| Compound | Space group | Method | Volume [Å³ per atom] |
|---|---|---|---|
| GdY$_2$Fe$_9$ | R3m, no. 160 | DFT (PBE) | 15 |